{"compound": "180° domain wall on the (10-10) plane in wurtzite LiI", "system": "the zigzag inversion boundary IDB*", "method": "r2SCAN+rVV10", "d_mean(Li) inside a domain [Å]": 2.752, "average length of the bonds formed by Li at the domain boundary [Å]": 2.752, "d_mean(Li) at the domain-wall-motion transition state [Å]": 2.737}
{"compound": "180° domain wall on (10-10) in R3c LiNbO3", "system": "the X wall, at -2% biaxial strain across the polar axis", "method": "r2SCAN+rVV10", "d_mean(Li) inside a domain [Å]": 2.092, "d_mean(Nb) inside a domain [Å]": 1.998, "average length of the bonds formed by Li at the domain boundary [Å]": 2.108, "average length of the bonds formed by Nb at the domain boundary [Å]": 1.986, "d_mean(Li) at the domain-wall-motion transition state [Å]": 2.092, "d_mean(Nb) at the domain-wall-motion transition state [Å]": 1.985}
{"compound": "180° domain wall on (10-10) in R3c LiTaO3", "system": "the X wall, at +1% biaxial strain across the polar axis", "method": "r2SCAN+rVV10", "d_mean(Li) inside a domain [Å]": 2.166, "d_mean(Ta) inside a domain [Å]": 1.991, "average length of the bonds formed by Li at the domain boundary [Å]": 2.190, "average length of the bonds formed by Ta at the domain boundary [Å]": 1.986, "d_mean(Li) at the domain-wall-motion transition state [Å]": 2.162, "d_mean(Ta) at the domain-wall-motion transition state [Å]": 1.986}